r2SCAN+rVV10 run on a free-standing (-111) film of 5 cation layers cut from monoclinic (P21/c) HfO2, with 4 × (O added as a peroxide) on each face per 44 Å² cell (remark: not checked against measurements) finished: mean bond length of peroxide O bound to 2 cations (at the surface) = 2.15 Å, mean Bader charge of peroxide O bound to 2 cations (at the surface) = -0.65 e, mean bond length of peroxide O bound to 3 cations (at the surface) = 2.21 Å, mean Bader charge of peroxide O bound to 3 cations (at the surface) = -0.73 e
r2SCAN+rVV10 run on Pca2_1 Hf0.5Zr0.5O2 (001) slab in vacuum (6 cation layers), polar axis c, Hf and Zr in alternate planes, with 1 × (O added as a peroxide) on each face per 26 Å² cell, faces named by its polarization as cut (remark: not checked against measurements; the film left that phase as it relaxed, and what it became depends on the search) finished: mean bond length of peroxide O bound to 2 cations (at the polarization's positive face) = 2.20 Å, mean Bader charge of peroxide O bound to 2 cations (at the polarization's positive face) = -0.69 e
r2SCAN+rVV10 run on m-ZrO2 (-111) slab in vacuum (P21/c, 5 cation layers), added O coverage of 1 per 44 Å² on each face, bound as peroxide (remark: not checked against measurements) finished: mean bond length of peroxide O bound to 2 cations (at the surface) = 2.25 Å, mean Bader charge of peroxide O bound to 2 cations (at the surface) = -0.62 e, mean bond length of peroxide O bound to 3 cations (at the surface) = 2.25 Å, mean Bader charge of peroxide O bound to 3 cations (at the surface) = -0.79 e